Computed values

crystal, space group, case, functional, result, experiment
tetragonal ZrO₂, -, 15 GPa, DFT-HSE06, calculated smallest valence-to-conduction band gap at the same k-point 5.907 eV, "ZrO2 (tetragonal, P42/nmc): smallest direct gap 5.87 eV (film, nanostructure, 5 nm layers in Al2O3 nanolaminate, Al2O3 absorption subtracted, optical transmission and reflection)"
CoSnCl₅F, P1, 1 GPa, PBEsol+DMFT, long-time d-shell moment in the paramagnet (maximum over sites) 2.961 Bohr magnetons; largest instantaneous d-electron local moment 2.973 Bohr magnetons, -